Computed values

formula	space group	case	functional	remark	result
pristine Rh(111)	-	C atom (in C3H9Si; bonded to 3 H and Si; one of 3 alike) of the adsorbed product of the step SiMe3(NMe2) → SiMe3* + NMe2*, areal coverage of 1.01 per square nanometer	r²SCAN on r²SCAN+rVV10 geometries	the product may have lower forms	ground-state QTAIM charge of C -0.73 e; Bader charge on core-ionised C, counting the hole's positive charge -1.40 e; adsorbate's uptake of Bader electrons in response to core ionisation (overstates the charge transfer) 0.59
amorphous InGaZnO4 with a low mass density of 5.24 g cm⁻³	-	O atom (neighbours In at 1.97 Å (which has 4 O), Zn at 2.01 Å (4 O), In at 2.07 Å (5 O)), pristine, quenched model 7, 1 eV broadening, energies calibrated against the measured ZnO peak	LAK with a full core hole on r²SCAN geometries	not checked against measurements; a learned potential made the glass	absolute height of the 1st of 4 peaks in the oxygen K-edge absorption spectrum 0.68 Mb; O K-edge XAS intensity at the top of peak 2 of 4 (as a cross section) 0.65 Mb; σ_abs at the 3rd of 4 O K-edge peaks 0.73 Mb; O K-edge NEXAFS peak height (absolute cross section, 4th of 4 peaks) 0.45 Mb
non-crystalline In–Ga–Zn oxide with [In]:[Ga]:[Zn] = 2:1:2	-	O atom (neighbours Ga at 1.88 Å (which has 4 O), Zn at 1.92 Å (3 O), In at 2.06 Å (4 O); 2.83 Å from the defect) at an O vacancy (charge +2; the missing O was bonded to 2 In and 1 Zn; nearest metals In at 2.2 Å, In at 2.3 Å, Zn at 2.5 Å, Zn at 2.9 Å and Ga at 3.5 Å)	LAK on r²SCAN geometries	such values missed their lab check; a learned potential made the glass	¹⁷O QCC (C_Q) 5.60 MHz; quadrupolar asymmetry 0.38
isolated slab with 8 metal-atom layers built from bulk ferroelectric Pca21 Hf0.5Zr0.5O2 in the (011) orientation	-	3 F⁻ added at the positive polar surface and 3 F replacing O at the negative one per 75 Å², 1×2 in-plane supercell, polar c axis, Hf planes alternating with Zr planes	one-shot HSE06 on r²SCAN+rVV10 orbitals and geometries	not checked against measurements; includes the effect of the field from its faces' net charge; the bare film is only metastable; it may have no barrier to the lower form; only metastable	reaction energy per pair of surface charges added to the bare film, consuming HF and releasing H2O (negative = favorable) -3.056 eV
InP (110) surface, bare before adsorption, with 8.2 × 10¹⁴ I atoms/cm² adsorbed	-	reaction 1/2 I2(g) → I(surface), 1.47 nm² supercell	rev-vdW-DF2//r²SCAN+rVV10	r2SCAN+rVV10 missed its lab check on metals; a rebuilt layer, which a real surface needn't reach	mean differential reaction energy over the range from zero to this coverage -1.10 eV; mean differential reaction energy over the coverage step from 5.4 per nm² to this coverage -0.76 eV
baddeleyite-type HfO2	-	pair made of Hf-site Sc and Hf-site Zr, charge 0, spin 1/2, about C1 symmetry, nucleus: Hf with 7 O at 2.04 to 2.23 Å, 2.23 Å from the atom with the most spin	HSE06	the isotropic part lacks core polarization	Hf-177 isotropic HFCC -14.2 MHz; axial part (A∥ − A_iso)/2 of the ¹⁷⁷Hf hyperfine tensor -0.67 MHz
β-Si3N4(0001) with 6.0 NH2 and 6.0 NH per nm²	-	band of the antisymmetric deformation of CH3 bonded to N (mixed with the antisymmetric deformation of CH3 bonded to C; 4 modes per cell) at the reacting site after the step N-H* + Mo(NtBu)2(NMe2)2 → N-Mo(NtBu)2(NMe2)* + HNMe2, 1.5 nm² cell	PBEsol	not checked against measurements; the product may have lower forms; rough, from few k-points	IR intensity per cell summed over both in-plane directions 24 km/mol
OH-terminated α-cristobalite SiO2(101) with 4.9 single Si-OH groups per nm²	-	band of the Ge-O stretch of OH bonded to Ge (mixed with the Ge-O stretch of O bonded to Ge and Hf; the higher in wavenumber of 2 such; one mode per cell) at the reacting site after the step Ge-O-H* + Hf(NMe2)4 → Ge-O-Hf(NMe2)3* + HNMe2 (earlier: GeCl4 binds at O-H and loses Cl as HCl, then H2O replaces the grafted group's Cl with OH, releasing HCl (three times)), 1.6 nm² surface cell	r²SCAN+rVV10	the product may have lower forms	average interatomic distance in the bonds that stretch 1.744 Å; bond-projected interatomic force constant in Cartesian coordinates 24.6 eV/Å²; fraction of the band's vibrational character from the assigned motion 49 %
diamond(111), with one H on each top C atom, after adsorbing 9.1 O per nm²	-	reaction H2O(g) → O(surface) + H2(g), 0.88 nm² supercell	HSE06//r²SCAN+rVV10	r2SCAN+rVV10 missed its lab check on metals	mean differential reaction energy over the range from zero to this coverage 0.90 eV
non-crystalline In–Ga–Zn oxide with [In]:[Ga]:[Zn] = 2:1:1	-	O atom (neighbours Zn at 1.96 Å (which has 4 O), In at 2.12 Å (6 O), In at 2.22 Å (6 O), In at 2.32 Å (5 O); 2.15 Å from the defect) at an O vacancy (charge 0; the missing O was bonded to 3 In and 1 Zn; nearest metals In at 1.8 Å, Zn at 2.1 Å, In at 2.3 Å, In at 2.3 Å and Ga at 3.3 Å), broadening = 1 eV, energy calibrated to expt. ZnO peak	r²SCAN with a full core hole	not checked against measurements; a learned potential made the glass	absolute height of the 1st of 3 peaks in the oxygen K-edge absorption spectrum 0.93 Mb; O K-edge XAS intensity at the top of peak 2 of 3 (as a cross section) 0.68 Mb; σ_abs at the 3rd of 3 O K-edge peaks 0.41 Mb
gaseous WO(OMe)2	-	name: dimethoxooxotungsten	binary-encounter-Bethe (BEB) theory on G0W0 levels//ωB97X-D3(BJ)	not checked against measurements	k_ion (Maxwellian electrons, kBT = 2 eV) 9.3e-16 m³/s; k_ion (Maxwellian electrons, kBT = 3 eV) 5.1e-15 m³/s; k_ion (Maxwellian electrons, kBT = 5 eV) 2.6e-14 m³/s; k_ion (Maxwellian electrons, kBT = 10 eV) 1.2e-13 m³/s
otherwise clean Si(111)-2×2 with adatoms	-	reaction Br* + H* → HBr(g) (recombinative desorption) at an adatom and the nearest rest atom (Ge-Br and Ge-H), 1.54 nm² cell	HSE06-D3(BJ)//r²SCAN+rVV10	r2SCAN+rVV10 missed its lab check on barriers; no saddle was found	activation energy 1.94 eV
hexagonal La2O3	-	La-site Sn, total magnetic moment 1 μB for q = 0 and 0 μB for q = -1	DD-r²SCAN	one charge is never the lowest (negative U)	E(0/-) - E_VBM 3.24 eV; E_CBM - E(0/-) 2.79 eV
bare wurtzite ZnO(10-10)	-	reaction ZnEt2 → ZnEt* + Et* (dissociative adsorption), 1.34 nm² cell	HSE06-D3(BJ)//r²SCAN+rVV10	not checked against measurements	adsorption energy before reaction, E(adsorbed) − E(separated) -1.80 eV; reaction energy with the separated reactants as the zero of energy, to the product -1.70 eV; ΔE_rxn from the separated reactants to the product, at the most favourable site found -1.73 eV
zinc blende GaN with P on 2.08% of the anion sites	-	stress-free, Ga48PN47 cell	LDA	not checked against measurements	ΔE relative to wurtzite 8.5 meV per formula unit
pristine Ru(0001)	-	surface Ru atom (bonded to 9 Ru, and to N of the adsorbate; 0.1 Å above the adsorbate-free surface's top heavy atom) beside intact adsorbed HNEtMe, areal coverage of 0.99 per square nanometer	r²SCAN+rVV10	-	shortest Ru–Ru bond 2.62 Å; maximum Ru–Ru bond length 2.73 Å; distance from surface Ru to the bonded N atom of the adsorbate 2.24 Å
isolated slab with 6 metal-atom layers built from bulk ferroelectric Pca21 ZrO2 in the (100) orientation	-	c-polar, clean 1×2 slab cell, 1 Ce substituting Zr per 51 Å² cell, dopants mid-film	LDA on r²SCAN+rVV10 geometries	not checked against measurements; the doped film is only metastable	Ce solution energy with fluorite CeO2 as the Ce source and monoclinic ZrO2 as the sink 0.488 eV per Ce; absolute change in vacuum-level offset upon doping 0.05 eV
N1 Ta2	No. 164	free-standing [10-10] nanowire (d = 0.44 nm), Ta4N2 per period, 6 atoms in total	RPBE on rescaled r²SCAN geometries	this method missed its lab check on elements' work functions	workfunction ϕ 3.37 eV
4H-SiC(000-1) with every top-layer C atom bearing a single H	-	etch step (*Si)3CH + Br(g) → (*Si)3C• + HBr(g) (Br• taking H), 0.98 nm² supercell	HSE06-D3(BJ)//r²SCAN+rVV10	not checked against measurements; its electronic state is in doubt; on the hexagonally stacked one of this polytype's two terraces; the gas has taken charge in one state, which semilocal DFT tends to put too low; without the halogen atom's spin-orbit coupling	E_ads of the reactant prior to reaction (more negative = stronger binding) -0.64 eV
Ni(EtCp)2 adsorbed on Ni/Si-terminated NiSi(111) precovered with 3.9 CH3 per nm²	-	supercell area of 1.54 nm²	rev-vdW-DF2	this method missed its lab check on clean surfaces	adsorption energy (negative values indicate binding) -1.57 eV; change in adsorption energy relative to the clean surface (positive = weaker binding) 0.58 eV
Mg1 O1	No. 225	Mg-site Ni, neutral defect with 2 unpaired electrons	HSE06 (partly with r²SCAN force constants) + T-matrix	not checked against measurements; leaves out scattering by the defect's spin or reorientation	lowest resonant phonon-scattering frequency, sharp or broad, from the scattering phase shifts 6.7 THz
C1 Hf1	No. 225	C-site Si	PBEsol on r²SCAN geometries	not checked against measurements	solution energy of Si relative to bulk Si and diamond 2.98 eV
H transfer from adsorbed SiHOCH(CH3)2 to the Si/Ti-terminated C54-TiSi2(131) surface (unit cell with a < b < c) to give SiOCH(CH3)2* and H*	-	-	optB88-vdW//rev-vdW-DF2	not checked against measurements	reaction energy with each species adsorbed separately 0.00 eV
Cl/Ir(100) (single adatom)	-	-	r²SCAN+rVV10	-	nearest-neighbor Ir distance at the saddle point of the minimum-barrier hop 2.49 Å; adatom height at the transition state of the easiest hop, relative to the clean surface's outermost atom 1.72 Å; Bader charge at the saddle point of the lowest-barrier hop -0.38 e; magnitude of the adatom's Hirshfeld spin moment at the transition state of the lowest-barrier hop 0.00 μ_B
AlN (10-10) surface, bare before adsorption, with 13.0 × 10¹⁴ Cl atoms/cm² adsorbed	-	0.93 nm² supercell	r²SCAN+rVV10	a rebuilt layer, which a real surface needn't reach	broken backbonds per supercell 9
gaseous Zn(acac)	-	name: (acetylacetonato)zinc	binary-encounter-Bethe (BEB) theory on G0W0 levels//ωB97X-D3(BJ)	not checked against measurements	incident electron energy at maximum ionization cross section 84 eV
HNMe2 adsorbed on bare amorphous Al2O3	-	adsorbed as the whole molecule, 0.90 per square nanometre	RPBE-D3//r²SCAN+rVV10	not checked against measurements; one small patch, and a learned potential made the glass	E_ads (negative for stable adsorption) -1.70 eV
bare Mo(110) surface	-	band of the B-F stretch of F bonded to B (one mode per cell) at the reacting site before the step F* + BF2* → BF3 (earlier: BF3 dissociates at its bond to F), 1.1 nm² surface cell	rev-vdW-DF2	such values missed their lab check in r2SCAN+rVV10	harmonic wavenumber 1174 1/cm
CH3C(CH2)NH2 adsorbed on Al/Cu-terminated θ-CuAl2(101)	-	-	rev-vdW-DF2	this method missed its lab check on binding energies	adsorption free energy in the harmonic approximation at 200 °C and 10 Pa 0.30 eV; adsorption free energy in the harmonic approximation at 300 °C and 10 Pa 0.55 eV; adsorption free energy in the harmonic approximation at 400 °C and 10 Pa 0.80 eV
monoclinic ZrO2	No. 14	Zr-site Mo, charge +1, spin 1/2, about C1 symmetry, nucleus: O with 3 Zr at 2.17 to 2.29 Å, 1 Mo at 2.19 Å and 1 O at 2.43 Å, 2.19 Å from the atom with the most spin	r²SCAN on HSE06 geometries	-	¹⁷O quadrupole coupling constant -1.96 MHz; Voronoi spin population of the atom 0.009 electrons
extra C atom at an interstitial site near the amorphous HfO2/amorphous InGaZn4O7 interface	-	4.3 Å into the amorphous HfO2 from interface 1, bonded to 3 O at charge +4, bonded to 1 Hf + 2 O at charge +2	HSE06	one site in one model; one charge is only metastable; includes a wider rearrangement of the stack; not converged with the cell's size; this method missed its lab check; includes rebonding	ΔQ = (Σ mi ΔR_i²)^½ between charge states +4 and +2 18.7 amu^½ Å
non-crystalline In–Ga–Zn oxide with [In]:[Ga]:[Zn] = 2:3:1	-	O atom (neighbours Ga at 1.86 Å (which has 4 O), In at 2.04 Å (5 O), In at 2.31 Å (5 O); 1.98 Å from the defect) at an O vacancy (charge +2; the missing O was bonded to 1 In and 2 Ga; nearest metals Ga at 2.2 Å, In at 2.2 Å, Ga at 2.8 Å, Zn at 3.0 Å and In at 3.1 Å), broadening = 1 eV, energy calibrated to expt. ZnO peak	r²SCAN with a full core hole	such values missed their lab check; a learned potential made the glass	rising-edge energy at 0.25 Mb in the O K-edge absorption spectrum 531.44 eV; normalized first moment of the O K-edge XAS spectrum over 528–548 eV 538.51 eV; location of the 1st of 5 maxima in the O K-edge absorption cross-section 532.7 eV; energy of the 2nd of 5 peaks in the O K-edge XANES 535.8 eV; O K-edge absorption peak energy (3rd of 5 peaks) 539.2 eV; energy position of peak 4 of 5 in the O K-edge X-ray absorption near-edge structure 541.5 eV